A neutral O interstitial in Sr in Im-3m (32-atom cell, from the pure elements) was studied in PBEsol, where its formation enthalpy equals -5.20 eV.
Neutral N_i in NbWGeSi3 in No. 99 (24-atom supercell, elemental reference states) was studied in MS-PBEl (remark: doubtful: it includes the strain energy of another functional's geometry), where its formation enthalpy equals 2.97 eV.
Within r2SCAN, a neutral Te vacancy (site 1 of 2) in BaSn5Te6 in C2/m (36-atom cell, from the pure elements) (remark: doubtful) is found to have a formation enthalpy of 1.83 eV.
Within BLYP, a neutral Cd vacancy (site 6 of 6) in CdS in P1 (36-atom cell, Cd-rich) (remark: doubtful: it includes the strain energy of another functional's geometry) is found to have a formation enthalpy of 3.32 eV.